Computed values

According to PET-OMat-S (machine-learned potential), a (11-20) slab of rhombohedral KInS2 (R-3m, rhombohedral) (3.9 Å slab) has a specific surface energy of 0.1 J/m².

According to DFT-LDA, a (100) slab of tetragonal CoNiSi4 (P4/nmm, tetragonal) (5.6 Å slab) (remark: doubtful: it includes the strain energy of another functional's geometry) has a specific surface energy of 1.9 J/m².

According to PET-OMat-S (machine-learned potential), a (11-20) slab of rhombohedral CdHgSSe (R3m, rhombohedral) (8.5 Å slab) has a specific surface energy of 0.2 J/m².

According to r2SCAN+D3(BJ)-ATM, a (100) slab of orthorhombic Ca3GaAl2Sb (Imm2, orthorhombic) (10.8 Å slab) (remark: doubtful: it includes the strain energy of another functional's geometry) has a specific surface energy of 0.9 J/m².

According to GGA-PBEsol, a (110) slab of tetragonal MgCdTe2 (I-42d, tetragonal) (4.6 Å slab) has a specific surface energy of 0.3 J/m².

At the PET-MAD-S 1.6 (machine-learned potential) level, the (110) surface of rock-salt ZrN (Fm-3m) (8.1 Å film) shows a specific surface energy of 2.8 J/m².

According to GGA-PBE, a (0001) slab of hcp elemental cadmium (13.2 Å slab) has a specific surface energy of 0.2 J/m². Measurements on Cd (phase not stated) find a mean surface energy of 0.675 J/m² (563 to 573 K).

According to PET-MAD-S 1.6 (machine-learned potential), a (110) slab of tetragonal TiRuNiGa (P4mm, tetragonal) (6.5 Å slab) has a specific surface energy of 1.8 J/m².

At the WC level, a (100) slab of orthorhombic TiTaSi2 (Immm, orthorhombic) (5.4 Å slab) (remark: doubtful: it includes the strain energy of another functional's geometry) shows a specific surface energy of 2.3 J/m².

At the GGA-PBE level, a (110) slab of chalcopyrite lithium indium ditelluride (I-42d, tetragonal) (6.9 Å slab) shows a specific surface energy of 0.3 J/m².

According to optB88-vdW, the (10-10) surface of delta′-NbN (P63/mmc) (7.7 Å film) (remark: doubtful: it includes the strain energy of another functional's geometry) has a specific surface energy of 2.5 J/m².

At the RPBE level, a (001) slab of rock salt stannous selenide (6.0 Å slab) shows a specific surface energy of 0.1 J/m².